Computed values

bond-breaking step CH3OH* → CH2OH* + hydrogen adatom on iridium (111) with a preadsorbed PF3 density of 2.9 nm⁻², 1.03 nm² cell | rev-vdW-DF2 | dTS(C-H), breaking bond: 1.53 Å | ν‡ (magnitude of the imaginary frequency, fixed slab): 802 cm^-1 | net charge on the adsorbate at the saddle point (Bader partitioning): 0.15 e | ZPE correction to the forward barrier: -0.16 eV
aqueous reaction of H3PO4 with HfF3-NH2 (a model cluster for the oxidised surface of hafnium nitride) that breaks the Hf–N bond, 3 further explicit waters, etchant at 1 mol/L, a path on which the metal first binds the new group | ωB97M-V/C-PCM//B3LYP-D4 (remark: this method missed its lab check; the change with temperature is unreliable; the metal has fewer neighbors than in many solids, so may react far more easily than its film; the metal may hold too few waters; ωB97M-V's barriers on metals are below measured ones) | log10 of the pseudo-first-order Eyring rate constant per bond in s⁻¹ at 80 °C and 1 mol/L etchant: 5.5 | log10 of the pseudo-first-order Eyring rate constant per bond in s⁻¹ at 160 °C and 1 mol/L etchant: 6.8
O vacancy near the interface of SiO2 on Si3N4 (model 2), 3.2 Å into the amorphous SiO2 from interface 1, at a site bonded to 2 Si | HSE06 (remark: one site in one model; one charge is only metastable; this method missed its lab check) | trap energy ET − EV for the +1/0 transition, with respect to the a-Si3N4 valence band: -0.67 eV | (+1/0) charge transition level below the CBM of amorphous Si3N4: 5.11 eV | trap energy ET − EV for the +1/0 transition, with respect to the a-SiO2 valence band: 2.04 eV | (+1/0) charge transition level below the CBM of amorphous SiO2: 5.43 eV
hexagonal gallium nitride, (B_Ga–Li_Ga) defect complex, net spin 0 μB at charge 0 and 1 μB at charge -1 | r²SCAN (remark: the same atoms are lower as another defect; the spin is unsure; one charge would lose its carrier to a band; this method missed its lab check) | E(0/−1) - E_VBM: -0.07 eV | E_CBM - E(0/−1): 2.43 eV
hydrogen-passivated Si(100)-2×1 surface with one hydrogen atom on each dimer atom, etch step (*Si)2(*SiH)SiF + HF(g) + H2O(g) → (*Si)(*SiH)SiF2 + *SiH + H2O(g) (HF breaking the Si-Si back bond, with H2O as the proton's relay; doped with P; P in place of a subsurface Si, two bonds from the site), 1.18 nm² cell | HSE06-D3(BJ)//r2SCAN+rVV10 (remark: for very heavy doping, and the dopant's effect is uncertain by about 0.1 eV; its k-points omit Γ, so the gap may be too wide) | calculated Eg (thin slab with surface states, after the step, any gaseous product desorbed): 1.04 eV | highest occupied orbital energy ε_HOMO of the slab relative to E_vac (post-step, any volatile product removed): -5.07 eV | slab LUMO energy vs. vacuum after reaction, with any gas-phase product removed: -4.03 eV
clean TiN(100) surface, C atom (in C2H6Ga; bonded to 3 H and Ga; one of 2 alike) of the adsorbed product of the step GaMe3 → GaMe2* + Me*, coverage 0.86 per nm² | r2SCAN+rVV10 (remark: the program warned about the relaxation's electronic state; the product may have lower forms) | shortest C-H bond distance: 1.09 Å | longest C–H bond length: 1.10 Å | bonded C–Ga distance: 2.03 Å | perpendicular height above the outermost heavy atom of the adsorbate-free substrate: 2.7 Å
amorphous In-Ga mixed oxide with a molar In-to-Ga ratio of 1:2, Ga atom (bonded to 5 O; to 4 O without the defect; 2.44 Å from the defect) at an O vacancy holding two H (charge +2; as one H on metal and a hydroxyl; the missing O was bonded to 1 In and 2 Ga; nearest metals Ga at 1.9 Å, In at 2.2 Å, Ga at 2.5 Å, Ga at 2.8 Å and Ga at 3.6 Å) | r²SCAN (remark: such values missed their lab check; a learned potential made the glass) | ⁷¹Ga NMR quadrupolar coupling parameter C_Q: -16.5 MHz | electric field gradient asymmetry parameter: 0.60
Si0.5Ge0.5(100) with every Si–Ge dimer saturated by OH (on Si) and H (on Ge), adjacent dimers in a row oppositely oriented, N atom (in C8H25HfN4; bonded to 2 C and Hf; one of 3 alike) of reacted Hf(NMe2)4 (turned into C8H25HfN4 (with H from the slab, on O)), coverage 0.82 per nm² | r2SCAN ΔSCF on r2SCAN+rVV10 geometries (remark: its lab check passed, but had no case like this; one random arrangement of the alloy; other products may be lower) | BE(N 1s) relative to E_vac of the surface prior to adsorption (single-line experimental calibration): 402.10 eV
a-In–Ga–Zn–O with cation ratio In:Ga:Zn = 1:4:1, In atom (neighbours O at 2.10, 2.10, 2.12, 2.12 and 2.13 Å; nearest metal Ga at 3.23 Å; 4.43 Å from the defect) at an O vacancy holding one H (charge 0; as H on metal; the missing O was bonded to 3 Ga and 1 Zn; nearest metals Ga at 1.7 Å, Ga at 1.9 Å, Ga at 2.5 Å, Zn at 2.7 Å and Ga at 3.6 Å) | LAK on r2SCAN geometries (remark: not checked against measurements; a learned potential made the glass; it may ionize in a larger cell; the isotropic part lacks core polarization; this form is never the stable one in HSE06) | isotropic hyperfine parameter a for In-115: 58.4 MHz | ¹¹⁵In A-tensor principal value (smallest by absolute value): 57.8 MHz | ¹¹⁵In A-tensor principal value (middle by absolute value): 57.9 MHz | A_max(¹¹⁵In) (hyperfine principal value of largest magnitude): 59.6 MHz
shorted capacitor of polar (Pca21) Hf0.5Zr0.5O2 (001) on Ti-ended TiN(111) and under Pd(111), 8 cation planes thick, ordered alloy, rock-salt TiN and fcc Pd strained to fit the film, abrupt single-domain model, polarization counted from cubic fluorite, polarized toward the top interface | TASK on r2SCAN+rVV10 geometries (remark: not checked against measurements; the top electrode is strained by up to 5.4%) | out-of-plane internal field E_int in the film (positive if parallel to the polarization): 13.7 MV/cm
cleavage of the Ge-H bond of Ge(SiH3)3-H (a cluster model of SiGe) by HF with H3O⁺ in aqueous solution, 3 further explicit waters, etchant at 1 mol/L, its parts already together, direct path with no adduct | ωB97M-V/SMD//B3LYP-D4 (remark: this method missed its lab check; the change with temperature is unreliable; ωB97M-V's barriers for Ge and SiGe are far above those from measured etch rates) | Gibbs energy of activation at 80 °C taken as the largest increase from the reactants or any preceding minimum: 150.8 kJ/mol | log10(k_Eyring/s⁻¹) per bond at 80 °C with 1 mol/L pre-associated etchant: -9.4
monoclinic hafnium oxide [P2_1/c], (Sc_Hf–W_Hf) defect complex, charge -1, spin 1, about C1 symmetry, nucleus: Sc with 7 O at 2.07 to 2.35 Å, part of the defect, 3.25 Å from the atom with the most spin | DD-PBE0 on HSE06 geometries (remark: transition-metal guests' couplings missed their lab check) | Fermi contact hyperfine coupling of ⁴⁵Sc: 3.67 MHz | ⁴⁵Sc dipolar hyperfine coupling constant T (A∥ = a_iso + 2T): 0.60 MHz
zinc blende ZnS, P_Zn defect | r2SCAN with HSE06 band edges | zero-phonon energy for hole capture at a centre of charge 0: 1.81 eV | dFC (hole capture, initial charge state 0): 0.90 eV | mean phonon energy of the q → q + 1 hole-capture transition with q = 0: 17 meV | lower bound on the HR factor for hole capture at charge 0: 53.6 | classical barrier for nonradiative hole capture in charge state 0: 0.23 eV | emission FWHM at 300 K for hole capture in charge state 0: 0.52 eV
amorphous In-Ga oxide (In:Ga = 2:1), 108 O atoms, defect-free, quenched sample 7 | r²SCAN (remark: such values missed their lab check; a learned potential made the glass) | mean absolute ¹⁷O quadrupolar coupling constant C_Q over all sites: 3.63 MHz | ⟨abs(C_Q)⟩ of ¹⁷O over the 55 sites with 3 metal–O bonds each: 4.64 MHz | ⟨abs(C_Q)⟩ of ¹⁷O over the 52 sites with 4 metal–O bonds each: 2.59 MHz
the reaction RuCl2* → RuCl* + Cl* on Al/Ru-terminated RuAl(110) | rev-vdW-DF2 (remark: the barrier may be too low, as DFT didn't follow the whole path) | dTS(Ru-Cl), breaking bond: 3.33 Å | ν‡ (magnitude of the imaginary frequency, fixed slab): 30 cm^-1 | net charge on the adsorbate at the saddle point (Bader partitioning): -1.23 e | ZPE correction to the forward barrier: -0.01 eV
one additional Br atom incorporated in an amorphous TaN matrix, mean over cells, without zero-point energy | r²SCAN (remark: not checked against measurements; a site's energy may be too low, if the glass itself settled; a most stable site has a host atom moved to another place, and a lower one may have been missed; a cell of the glass isn't fully settled; a learned potential made the glass) | energy change per atom on dissolving from Br2 gas into the most stable site: 0.20 eV